rev-vdW-DF2 predicts that the reaction SiH4* → SiH3* + H* on Ru(10-15) precovered with 8.9 O per nm² (1.35 nm² cell) (remark: this method missed its lab check on clean surfaces' barriers; the layer rearranges into a higher form than its reference, and a lower one may exist; it may split as it lands; the search may have missed a lower arrangement of the layer; the saddle is mainly another motion than the bond's breaking) has an activation energy (Ea) relative to the adsorbed reactant state of 0.20 eV.
PBEsol ΔSCF on r²SCAN+rVV10 geometries gives a surface Hf atom (bonded to 6 O, and to F of the adsorbate; 2.4 Å below the adsorbate-free surface's top heavy atom) beside reacted HF (split into F (on Hf) and H (on O)) on hydroxylated monoclinic HfO2(-111), with 2.3 terminal OH, 2.3 bridging OH and 2.3 H2O per nm² (coverage 0.76 per nm²) (remark: its lab check passed, but had no case like this; other products may be lower; less sure for a transition metal in a compound) a Hf 4f7/2 core-level shift with respect to the substrate line of 0.20 eV.
r2SCAN gives an O atom (bonded to 2 In and 1 Zn at 1.97 to 2.16 Å) in amorphous InGaZnO_x (In/Ga/Zn molar ratio 1/1/2) (quenched, defect-free, sample ID 8) (remark: such values missed their lab check; a learned potential made the glass) a nuclear quadrupole coupling constant C_Q of ¹⁷O of 3.78 MHz and a quadrupole asymmetry parameter η of 0.78.
G0W0@ωB97X-D3(BJ)//ωB97X-D3(BJ) predicts that gaseous BrF5 (name: bromine pentafluoride) (remark: not checked against measurements) has an EB of occupied level 7 (numbered from the HOMO, degenerate levels grouped) of 20.9 eV, an EB of occupied level 8 (numbered from the HOMO, degenerate levels grouped) of 28.5 eV, an EB of occupied level 9 (numbered from the HOMO, degenerate levels grouped) of 37.2 eV and an EB of occupied level 10 (numbered from the HOMO, degenerate levels grouped) of 38.1 eV.
r²SCAN+rVV10 predicts that a fluorinated hexagonal La₂O₃(0001) model with F, restructured, at a HF coverage of 6.7 per nm² (surface unit cell of 1.20 nm²) (remark: a rebuilt layer, which a real surface needn't reach; from a provisional projection) has a bond-averaged ICOHP before surface treatment for the retained back bonds to lanthanum of a raised surface oxygen atom binding 1 added H of -4.11 eV and an avg. intact O-La back-bond ICOHP (after modification, lifted surface O bonded to 1 added H) of -2.85 eV.
r²SCAN+rVV10//rev-vdW-DF2 predicts that Al(N(CH₃)₂)2Cl on Al/Ru-terminated RuAl(110) (remark: the same calculation in rev-vdW-DF2 missed its lab check; the slab's lower magnetic state isn't used) has a ΔE_ads (negative for stable adsorption) of -3.32 eV and a reaction energy of formation from solid aluminum and the gases CH₄, NH₃, HCl and H₂ of -0.69 eV.
RPBE-D3//r²SCAN+rVV10 predicts that SiMe4 adsorbed on a free monolayer of WS2 (molecular adsorption, coverage 0.72 nm⁻²) (remark: not checked against measurements) has a binding energy to the surface (negative if bound) of -0.44 eV.
r²SCAN+rVV10 gives monolayer NbOFCl in the NbOI₂ structure, F on the upper side and Cl on the lower side (relaxed from a polar initial structure) (remark: this method missed its lab check; another form is lower than the polar one) a metal-site polar displacement along the M–O chains of 0.088 Å.
optB88-vdW//rev-vdW-DF2 gives the reaction Ni(CH2CHCH2)Cp(g) → Ni(s) + CpH(g) + 1/2 CH2CHCHCH2(g) + 1/2 C2H2(g) (remark: this method missed its lab check, putting depositions too far uphill) a ΔEel for the reaction of 0.74 eV, a thermodynamic driving force as ΔG of reaction at 200 °C, each gas at 1 bar of -0.09 eV, a thermodynamic driving force as ΔG of reaction at 300 °C, each gas at 1 bar of -0.25 eV and a thermodynamic driving force as ΔG of reaction at 400 °C, each gas at 1 bar of -0.41 eV.
DD-r²SCAN predicts that a C self-interstitial complexed with an interstitial F atom in 4H-SiC (ground-state configuration in each charge state) (remark: the spin is unsure; not checked against measurements) has a min eig(Pij), elastic dipole tensor, q = -1, EF − E_VBM = 0 (positive for expansion) of 17.5 eV, an intermediate principal value of the force dipole tensor (elastic dipole, positive for dilation of the crystal) in the -1 charge state, EF at the valence band top of 24.5 eV and an elastic dipole tensor, max. principal value (q = -1, EF at VBM, > 0 for expansion) of 35.1 eV.
HSE06 + one-dimensional multiphonon theory gives N on O's site next to interstitial F in alpha-quartz SiO2 (P3221) (net spin 1 μB at charge -1 and 0 μB at charge -2) (remark: it has rearranged away from the named sites; the pair isn't bound at some charges; one vibration describes it poorly; the repulsion is overstated; depends on where the coupling is taken; such values missed their lab check badly, and real capture can be far faster) an electron capture cross section by direct multiphonon emission at 300 K for the defect in charge state -1 of 6.3e-20 cm², an electron capture cross section by direct multiphonon emission at 150 K for the defect in charge state -1 of 2.4e-21 cm², an electron capture cross section by direct multiphonon emission at 450 K for the defect in charge state -1 of 3.3e-19 cm², a nonradiative electron capture coefficient at 300 K, direct multiphonon emission, for a center initially in charge state -1 of 1e-12 cm³/s and an Ea of the electron capture cross section around 300 K, defect initially in charge state -1 of 0.11 eV.
rev-vdW-DF2//r²SCAN+rVV10 gives the reaction Sn* + 4 F* + 3 SiBr4(g) → Sn vacancy + SnFBr3(g) + 3 SiFBr3(g) at a top Sn atom (originally bonded to 6 F) on SnF₄(001) facet (surface unit cell of 1.65 nm²) (remark: r2SCAN+rVV10 missed its lab check on which materials etch) an overall reaction energy per removed atom of 0.15 eV.